DFT results

Formula & Symmetry & Method & Result & experiment \\
\hline
As2GdNi2Zr & P-3m1 & r²SCAN & density 8.27 g cm⁻³; E_hull (compound itself excluded from the hull) 65 meV/atom; cohesive energy 5.17 eV atom⁻¹; DOS at EF 0.42 per eV per atom & - \\
In3Pt2 & P-3m1 & r²SCAN & density 12.13 g cm⁻³; E_hull (compound itself excluded from the hull) 14 meV/atom; cohesive energy 4.31 eV atom⁻¹; DOS at EF 0.20 per eV per atom & - \\
La2TiN3 & C2/c & r²SCAN & density 6.34 g cm⁻³; E_hull (compound itself excluded from the hull) 23 meV/atom; cohesive energy 6.13 eV atom⁻¹; DOS at EF 0.36 per eV per atom & - \\
ordered Sr0.0625Ca0.9375Bi2O4 & C2/m & r2SCAN+rVV10 & density 7.33 g cm⁻³; E_hull (compound itself excluded from the hull) 28 meV/atom; cohesive energy 4.56 eV atom⁻¹ & - \\
Sr24ZrTi7O40 & I-4m2 & r2SCANh & density 4.81 g cm⁻³; E_hull (compound itself excluded from the hull) 90 meV/atom & - \\
Mg16P16PtSr7 & Cm & r2SCANh & density 3.05 g cm⁻³; E_hull (compound itself excluded from the hull) 86 meV/atom & - \\
B6Ta2Zr & P6/mmm & r²SCAN & density 10.11 g cm⁻³; cohesive energy 7.34 eV atom⁻¹; DOS at EF 0.24 per eV per atom & - \\
FeGa2Mn & P4/mmm & r²SCAN & density 7.72 g cm⁻³; E_hull (compound itself excluded from the hull) 1 meV/atom; cohesive energy 3.57 eV atom⁻¹; DOS at EF 0.44 per eV per atom & - \\
BaLiP & P6_3/mmc & r2SCAN+rVV10 & density 3.82 g cm⁻³; E_hull (compound itself excluded from the hull) -41 meV/atom; cohesive energy 3.58 eV atom⁻¹ & - \\
MgO4SnZn & Imma & r²SCAN & density 5.64 g cm⁻³; E_hull (compound itself excluded from the hull) -8 meV/atom; cohesive energy 4.68 eV atom⁻¹ & - \\
CuS2Sc4 & P6_3/mmc & r²SCAN & density 3.76 g cm⁻³; E_hull (compound itself excluded from the hull) 127 meV/atom; cohesive energy 4.88 eV atom⁻¹; DOS at EF 0.51 per eV per atom & - \\
MnO40Sn3Ti16 & P1 & r²SCAN & density 4.73 g cm⁻³; E_hull (compound itself excluded from the hull) 30 meV/atom; cohesive energy 6.37 eV atom⁻¹ & - \\
Sr2RhZn & Pnma & r²SCAN & density 5.05 g cm⁻³; E_hull (compound itself excluded from the hull) 34 meV/atom; cohesive energy 2.96 eV atom⁻¹; DOS at EF 0.44 per eV per atom & - \\
BW2 & I4/mcm & GGA-PBEsol & density 17.27 g cm⁻³; E_hull (compound itself excluded from the hull) -15 meV/atom; DOS at EF 0.60 per eV per atom & density 17.13 g/cm³ (X-ray density) \\
GaO3Sc & R-3 & r²SCAN & density 5.08 g cm⁻³; E_hull (compound itself excluded from the hull) 56 meV/atom; cohesive energy 5.99 eV atom⁻¹ & - \\
Ag6MgZn6 & R-3 & r²SCAN & density 8.54 g cm⁻³; E_hull (compound itself excluded from the hull) 44 meV/atom; cohesive energy 2.16 eV atom⁻¹; DOS at EF 0.28 per eV per atom & - \\